Calculated properties

Q: What does r2SCAN meta-GGA give for TiV2Ir9 (space group P4/mmm)?
A: The mean Bader effective charge Q_B of Ti is 1.65 e, the mean Bader effective charge Q_B of V is 1.42 e and the mean Bader effective charge Q_B of Ir is -0.50 e.

Q: What does r2SCAN meta-GGA give for YScInGa (space group P4mm)?
A: The mean Bader effective charge Q_B of Y is 1.38 e, the mean Bader effective charge Q_B of Sc is 1.37 e, the mean Bader effective charge Q_B of In is -1.27 e and the mean Bader effective charge Q_B of Ga is -1.47 e.

Task: estimate the r2SCAN meta-GGA result for Ti5PdIn4 (space group P4/mmm).
Answer: mean Bader effective charge Q_B of Ti 0.96 e, mean Bader effective charge Q_B of Pd -1.39 e and mean Bader effective charge Q_B of In -0.86 e

Task: estimate the r²SCAN+rVV10 result for C12H8Cu2N4S3 (space group P2/c).
Answer: mean Bader effective charge Q_B of Cu 0.69 e, mean Bader effective charge Q_B of C 0.24 e, mean Bader effective charge Q_B of N -1.36 e, mean Bader effective charge Q_B of H 0.09 e and mean Bader effective charge Q_B of S 0.16 e

Task: estimate the r²SCAN+rVV10 result for Y6Se3S2 (space group R-3m).
Answer: mean Bader effective charge Q_B of Y 1.42 e, mean Bader effective charge Q_B of Se -1.63 e and mean Bader effective charge Q_B of S -1.80 e

Task: estimate the r2SCAN meta-GGA result for Th2IrAs2 (space group P63/mmc).
Answer: mean Bader effective charge Q_B of Th 1.89 e, mean Bader effective charge Q_B of Ir -1.27 e and mean Bader effective charge Q_B of As -1.26 e

Task: estimate the r²SCAN+rVV10 result for CdAlAsSe (space group R3m).
Answer: mean Bader effective charge Q_B of Cd 0.71 e, mean Bader effective charge Q_B of Al 2.10 e, mean Bader effective charge Q_B of As -1.74 e and mean Bader effective charge Q_B of Se -1.07 e

Q: What does r²SCAN+rVV10 give for Ag3SnCl7 (space group Cm)?
A: The mean Bader effective charge Q_B of Ag is 0.63 e, the mean Bader effective charge Q_B of Sn is 2.10 e and the mean Bader effective charge Q_B of Cl is -0.57 e.

Task: estimate the r2SCAN meta-GGA result for Y2Ni2Si (space group C2/c).
Answer: mean Bader effective charge Q_B of Y 1.55 e, mean Bader effective charge Q_B of Ni -1.09 e and mean Bader effective charge Q_B of Si -0.92 e

Task: estimate the r2SCAN meta-GGA result for Na2Fe2OSe2 (space group I4/mmm).
Answer: mean Bader effective charge Q_B of Na 0.85 e, mean Bader effective charge Q_B of Fe 1.12 e, mean Bader effective charge Q_B of O -1.37 e and mean Bader effective charge Q_B of Se -1.29 e

Task: estimate the r2SCAN meta-GGA result for ScHfGa3 (space group Cmcm).
Answer: mean Bader effective charge Q_B of Sc 1.44 e, mean Bader effective charge Q_B of Hf 1.11 e and mean Bader effective charge Q_B of Ga -0.85 e

Task: estimate the r2SCAN meta-GGA result for La6Mg5Sn (space group Cmmm).
Answer: mean Bader effective charge Q_B of La 0.79 e, mean Bader effective charge Q_B of Mg -0.56 e and mean Bader effective charge Q_B of Sn -1.94 e

Task: estimate the r2SCAN meta-GGA result for CaNi2Ga9 (space group P6/mmm).
Answer: mean Bader effective charge Q_B of Ca 1.41 e, mean Bader effective charge Q_B of Ni -0.63 e and mean Bader effective charge Q_B of Ga -0.02 e

Q: What does r2SCAN meta-GGA give for Ti2VRh (space group P4/mmm)?
A: The mean Bader effective charge Q_B of Ti is 1.09 e, the mean Bader effective charge Q_B of V is -0.53 e and the mean Bader effective charge Q_B of Rh is -1.64 e.

Task: estimate the r²SCAN+rVV10 result for RbYGeS4 (space group P21/m).
Answer: mean Bader effective charge Q_B of Rb 0.85 e, mean Bader effective charge Q_B of Y 2.06 e, mean Bader effective charge Q_B of Ge 1.41 e and mean Bader effective charge Q_B of S -1.08 e

Q: What does r²SCAN+U give for Rb2CoF5 (space group Pmmm)?
A: The mean Bader effective charge Q_B of Rb is 0.92 e, the mean Bader effective charge Q_B of Co is 1.97 e and the mean Bader effective charge Q_B of F is -0.76 e.

Task: estimate the r2SCAN meta-GGA result for YTi2Pd8 (space group C2/m).
Answer: mean Bader effective charge Q_B of Y 1.73 e, mean Bader effective charge Q_B of Ti 1.56 e and mean Bader effective charge Q_B of Pd -0.61 e

Task: estimate the r2SCAN meta-GGA result for Sr8CuGa2 (space group C2/m).
Answer: mean Bader effective charge Q_B of Sr 1.02 e, mean Bader effective charge Q_B of Cu -2.58 e and mean Bader effective charge Q_B of Ga -2.79 e

Task: estimate the r²SCAN+U+rVV10 result for Al2VBr8 (space group C2/c).
Answer: mean Bader effective charge Q_B of Al 2.36 e, mean Bader effective charge Q_B of V 1.35 e and mean Bader effective charge Q_B of Br -0.76 e

Q: What does r2SCAN meta-GGA give for K2BaCeF8 (space group I-4m2)?
A: The mean Bader effective charge Q_B of K is 0.90 e, the mean Bader effective charge Q_B of Ba is 1.73 e, the mean Bader effective charge Q_B of Ce is 2.66 e and the mean Bader effective charge Q_B of F is -0.77 e.

Q: What does r2SCAN meta-GGA give for Sr2CuGe (space group P21/m)?
A: The mean Bader effective charge Q_B of Sr is 1.28 e, the mean Bader effective charge Q_B of Cu is -0.95 e and the mean Bader effective charge Q_B of Ge is -1.60 e.

Task: estimate the r2SCAN meta-GGA result for RbTlGeO3 (space group P-1).
Answer: mean Bader effective charge Q_B of Rb 0.86 e, mean Bader effective charge Q_B of Tl 0.69 e, mean Bader effective charge Q_B of Ge 2.36 e and mean Bader effective charge Q_B of O -1.30 e

Task: estimate the r2SCAN meta-GGA result for clinopyroxene-type lithium metavanadate.
Answer: mean Bader effective charge Q_B of Li 0.92 e, mean Bader effective charge Q_B of V 2.27 e and mean Bader effective charge Q_B of O -1.06 e

Task: estimate the r2SCAN meta-GGA result for Na4LaSc3Se8 (space group R-3m).
Answer: mean Bader effective charge Q_B of Na 0.86 e, mean Bader effective charge Q_B of La 1.81 e, mean Bader effective charge Q_B of Sc 1.83 e and mean Bader effective charge Q_B of Se -1.34 e

Q: What does r²SCAN+rVV10 give for C8H6BrCl3O (space group P-1)?
A: The mean Bader effective charge Q_B of C is 0.18 e, the mean Bader effective charge Q_B of H is 0.09 e, the mean Bader effective charge Q_B of O is -1.15 e, the mean Bader effective charge Q_B of Br is -0.16 e and the mean Bader effective charge Q_B of Cl is -0.22 e.

Task: estimate the r2SCAN meta-GGA result for CaY2Ni9 (space group R3m).
Answer: mean Bader effective charge Q_B of Ca 1.23 e, mean Bader effective charge Q_B of Y 1.63 e and mean Bader effective charge Q_B of Ni -0.50 e

Q: What does r²SCAN+rVV10 give for NaMnBi (space group P4/nmm)?
A: The mean Bader effective charge Q_B of Na is 0.82 e, the mean Bader effective charge Q_B of Mn is 0.56 e and the mean Bader effective charge Q_B of Bi is -1.38 e.

Task: estimate the r²SCAN+U result for Mn3Cr2Ti(PO4)6 (space group P1).
Answer: mean Bader effective charge Q_B of Mn 1.85 e, mean Bader effective charge Q_B of Cr 2.00 e, mean Bader effective charge Q_B of Ti 2.46 e, mean Bader effective charge Q_B of P 3.89 e and mean Bader effective charge Q_B of O -1.47 e

Q: What does r2SCAN meta-GGA give for Cs2NpTa3O12 (space group R-3m)?
A: The mean Bader effective charge Q_B of Cs is 0.92 e, the mean Bader effective charge Q_B of Np is 2.99 e, the mean Bader effective charge Q_B of Ta is 3.06 e and the mean Bader effective charge Q_B of O is -1.17 e.

Q: What does r²SCAN+rVV10 give for Ti2IrTe6 (space group C2/m)?
A: The mean Bader effective charge Q_B of Ti is 1.47 e, the mean Bader effective charge Q_B of Ir is -0.41 e and the mean Bader effective charge Q_B of Te is -0.42 e.

Task: estimate the r2SCAN meta-GGA result for RhPd2AuIn4 (space group R-3m).
Answer: mean Bader effective charge Q_B of Rh -0.73 e, mean Bader effective charge Q_B of Pd -0.56 e, mean Bader effective charge Q_B of Au -0.84 e and mean Bader effective charge Q_B of In 0.67 e

Task: estimate the r2SCAN meta-GGA result for SrHf15O31 (space group P1).
Answer: mean Bader effective charge Q_B of Sr 1.58 e, mean Bader effective charge Q_B of Hf 2.72 e and mean Bader effective charge Q_B of O -1.37 e